Within DFT-HSE06, calcite-type ScBO3 in R-3c is found to have a computed minimum vertical gap between the valence and conduction bands of 6.29 eV, a mass density of 3.44 g/cm³ and an energy relative to competing phases of -20 meV atom⁻¹. Experimentally, ScBO3 (R-3c) has a density of 3.45 g/cm³ (calcite type).
HgCd2Se3 in Cc was studied in r2SCAN+rVV10, where its κph,a (300 K, r2SCAN BTE) equals 0.78 W/(m·K), its b-axis lattice thermal conductivity at 300 K from the Boltzmann transport equation with r2SCAN equals 0.67 W/(m·K), its phonon thermal conductivity along the c axis at 300 K from r2SCAN Boltzmann transport calculations equals 0.80 W/(m·K), its phonon MFP at 50% of cumulative κL at 300 K from the Boltzmann transport equation with r2SCAN equals 10.7 nm, its Tr(κL)/3 of the isotopically pure material at 300 K (BTE, r2SCAN functional) equals 0.75 W/(m·K) and its four-phonon scattering fraction for heat-carrying modes at 300 K from the Boltzmann transport equation with r2SCAN equals 36.3 %.
Within DFT-r2SCAN, CaIr2O6 in P-31m, no. 162 (remark: with a line 81% as strong at 537 cm⁻¹) is found to have a frequency of the most intense IR-active mode of 584 cm^-1.
Within PBEsol, with the gap widened to HSE06's, CuPt-ordered Ga2AsP is found to have an electronic dielectric constant with a scissor shift to the HSE06 band gap of 10.0 and a static permittivity εs (HSE06-corrected band gap) of 12.0.
orthorhombic YPdAl was studied in DFT-r2SCAN, where its enthalpy of formation equals -0.92 eV atom⁻¹.
Ca6Zn2In in Immm was studied in r2SCAN+rVV10 (remark: the magnetic order is undecided), where its largest local moment equals 0.14 μB, its saturation magnetic polarisation Js equals 0.00 T and its magnitude of the spin polarisation P at the Fermi energy equals 2 %.
Within r2SCAN+rVV10, Tl5PbBi2 in Pbam, no. 55 is found to have a magnetization M of 0.00 μB per atom.
Within DFT-r2SCAN, AgGa5S8 in P-42m, no. 111 is found to have a mass density of 3.88 g/cm³, an energy relative to competing phases of 6 meV atom⁻¹ and a cohesive energy per atom of 3.66 eV atom⁻¹.